Compound & Case & Functional & Remark & Energy of the conduction valley at K relative to the valley between Γ and K (undoped host) [eV] & Change on doping in the energy of the conduction valley at K relative to the valley between Γ and K [eV] \\
\hline
2H-phase MoS2 (P63/mmc) with 1.56% P-for-S substitution (dopant concentration 5.8×10²⁰ cm⁻³) & layered bulk, periodic dopants (q = 0), undoped r2SCAN+rVV10 cell, w/o SOC & TASK on r2SCAN+rVV10 geometries & not checked against measurements & -0.072 & 0.005 \\